crystal; case; theory; remark; result
(110)-oriented W with a (2×1) superstructure of O in threefold hollows (one O per two surface W atoms); reaction RuO4 → RuO3* + O*, 1.13 nm² cell, gas at 10 Pa; transition-state theory on r2SCAN+rVV10; "this method missed its lab check on sticking probabilities; a bond of the adsorbed molecule is much longer than in the gas; a higher saddle may lie on the way; a lower path may exist; includes a rearrangement of the surface; other bonds change too"; "Arrhenius parameter Ea for the rate constant from the adsorbed state at 250 °C 0.24 eV; log10 of the prefactor of the reaction from the adsorbed state in s⁻¹ at 250 °C 13.1; log10 of the first-order rate constant for reaction of the adsorbed species, in s⁻¹, at 250 °C 10.8; log10 of forward reaction events per site per second at 250 °C, disregarding the reverse reaction 4.3"
clean Ru(0001); "tris(tert-butoxy)(hydroxy)silane adsorbed on a full inhibitor layer of (dimethylamino)trimethylsilane (bound by SiMe3(NMe2) → SiC5H14N* + ½ H2; 1.9 per nm²), less one molecule per cell,, 1.57 nm² cell"; r2SCAN+rVV10; -; "d(H_ads–Ru_surf), shortest 2.71 Å; height of the precursor Si atom above the topmost heavy atom of the undisturbed layer -0.2 Å; net Bader charge on the adsorbed molecule -0.15 e"
bare TiN(100); "tricarbonyl(1,3-cyclohexadiene)ruthenium adsorbed on a full inhibitor layer of aniline (bound by aniline → C6H6N* + ½ H2; 4.5 per nm²), 1.78 nm² cell"; r2SCAN+rVV10; not checked against measurements; non-dissociative adsorption energy (negative if bound) -0.51 eV
a-HfO2 with a surface OH coverage of 6.7 per nm²; "reaction CHO2* + H2O → HCOOH + OH* at a full inhibitor layer of HCOOH (bound by HCOOH + OH* → CHO2* + H2O; 6.7 per nm²), 1.19 nm² cell, gas at 10 Pa"; transition-state theory on ωB97M-V//r2SCAN+rVV10; "r2SCAN+rVV10 missed its lab check on layers' densities and losses; one patch of a glass that a learned potential made; with estimated vibrations"; "Arrhenius activation energy for desorption of the gaseous product at 250 °C 0.82 eV; log10[k_des(product) (s⁻¹)] at 250 °C 10.7"